Ca4Bi2O9 [P-3c1] | G0W0 with spin-orbit coupling | calculated band gap 3.62 eV
TiSi [Cmcm] | DFT-r2SCAN | calculated band gap 0.00 eV [measured: TiSi (Pnma): band gap 0 eV (metallic, no gap)]
KTaO3 [R-3] | DFT-r2SCAN | calculated band gap 5.08 eV [measured: KTaO3 (perovskite, Pm-3m): band gap 3.5 eV (approximate)]
MgZr3O [Pm-3m] | DFT-r2SCAN | calculated band gap 0.00 eV
Mn3Ni4Al [Im-3m] | DFT-r2SCAN | calculated band gap 0.00 eV
LaYScAlO6 [P2_1] | evGW0 | calculated band gap 7.99 eV
NaLa2CuGa2Ta2O12 [P4_2/n] | DFT-HSE06 | calculated band gap 2.86 eV
Ca2Hf3O8 [C2/m] | DFT-r2SCAN | calculated band gap 4.73 eV